Calculated properties

When ordered Sn0.25Ge0.5Si0.25 (#8) (-3% uniaxial strain along [100]) is calculated with PET-OMat-S (machine-learned potential), the volume is 25.3 Å³ per atom.